Computed values

Within MS1, GeIBr2 (C2/m) is found to have a directionally averaged hole effective mass (harmonic mean) of 2.226 m_e.

Within PET-OMAD-S (machine-learned potential), HfN4Ti2V (Cmmm, no. 65) is found to have an atomic volume of 9.6 Å³ per atom.

Within DFT (r2SCAN), Se2Te5Zn7 (R3m, no. 160) is found to have an E_f of -0.62 eV per atom.

Pt2AgCu5 (P4/mmm) was studied in r2SCAN+SOC, where its atomic volume equals 13.2 Å³ per atom.

ZrV4Hf (F-43m) was studied in PET-MAD-S 1.6 (machine-learned potential) (remark: without LO-TO splitting), where its ω_max(Γ) equals 167 cm^-1.

Lu2N2O3Sc2 (Cm, no. 8) was studied in hybrid DFT (HSE06), where its calculated band-gap energy equals 3.10 eV.

Within DFT (r2SCAN), L12 Pd3Ti (remark: doubtful: the average over energy may be far from the value at the Fermi level itself, and can even change the other way) is found to have a mean density of states in a window of roughly ±0.2 eV centred on EF of 0.511 states/eV per atom.

As measured, NbSe2 (P-3m1) has a = 3.53, c = 6.29 Å (CdI2 type, listed with 1050 C). As measured, NbSe2 (P63/mmc) has a density of 6.28 g/cm³. 1T-NbSe2 (P-3m1, no. 164) was studied in r2SCAN+D3(BJ), where its length of lattice vector a equals 3.482 Å, its c equals 6.255 Å, its D_calc equals 6.341 g/cm³, its nearest-neighbor distance averaged over all atoms equals 2.599 Å and its mean interatomic distance between selenium and its 3 nearest neighbouring atoms equals 2.599 Å.

Within TM, A15 AlMo3 is found to have an atomic volume of 15.1 Å³ per atom.

Within HSE06+D3, ordered In1.5Al0.5S3 (Cm, no. 8) is found to have an atomic volume of 22.8 Å³ per atom.

Ag7In (Fm-3m, no. 225) was studied in hybrid DFT (HSE06), where its calculated band-gap energy equals 0.00 eV.

Within r2SCAN+SOC, CrB-type CoY is found to have a calculated band-gap energy of 0.00 eV.

Within rVV10, GeInSbSe4 (R3m, no. 160) (under +2.25% shear between [11-20] and [0001]) (remark: without LO-TO splitting) is found to have an ω_max(Γ) of 200 cm^-1.

Within MACE-MPA-0 (machine-learned potential), Y2LuAlO (P4/mmm) is found to have an atomic volume of 21.1 Å³ per atom.

Within DFT (r2SCAN), NaAlO2 (I-42d) is found to have a lowest optical phonon frequency at Γ (imaginary shown as negative) of 144.9 cm^-1.

ordered Al0.2Sc0.4Ga0.4N (R-3m, no. 166) was studied in DFT (r2SCAN), where its directionally averaged hole effective mass (harmonic mean) equals 0.659 m_e.

Within DFT (PBEsol), ordered Na2ZrSe1.5S1.5 (Cm, no. 8) is found to have an E_f of -1.32 eV per atom.

CMgN2 (R-3m, no. 166) (under +0.75% shear between [11-20] and [1-100]) was studied in DFT (r2SCAN) (remark: without LO-TO splitting), where its ω_max(Γ) equals 2142 cm^-1.

B5P2AsSb2 (R3m) was studied in DFT (LDA), where its directionally averaged hole effective mass (harmonic mean) equals 0.256 m_e.

Within MACE-MPA-0 (machine-learned potential), GeO2 (Fm-3m) is found to have an energy difference ΔE with respect to the Pa-3 phase of 340.4 meV/atom.

Within rVV10, ZnAsS3 (C2/m) is found to have a directionally averaged hole effective mass (harmonic mean) of 0.700 m_e, a VRH shear modulus G of 15.76 GPa, an E_Hill of 41.06 GPa and a ν (Hill average) of 0.303.

Within DFT (r2SCAN), AlInO6W (P312, no. 149) (under biaxial strain of +2% in the (10-10) plane) is found to have a ΔE vs. the undeformed cell of 10.88 meV/atom and a half-trace of the in-plane stress tensor (compression negative) of 8.116 GPa.

As2Ba4BrH (R-3m, no. 166) (under biaxial strain of +3% in the (0001) plane) was studied in DFT (r2SCAN), where its lowest optical phonon frequency at Γ (imaginary shown as negative) equals 36.62 cm^-1, its average ε∞ equals 5.903 and its isotropically averaged refractive index n(λ → ∞) equals 2.430.

Within DFT (PBEsol), CdHg4Se4Te (Imm2) is found to have a lowest optical phonon frequency at Γ (imaginary shown as negative) of 18.34 cm^-1.